Q: What does GGA-PBEsol give for the band of the Ge-H stretch of GeH bonded to three Ge (4 modes per cell) at the reacting site after the step Ge-H* + MoO2Cl2 → Ge-MoO2Cl* + HCl on Ge(111), with one H on each top Ge atom (1.2 nm² cell) (remark: the product may have lower forms)?
A: The mean length of the stretching bonds is 1.549 Å.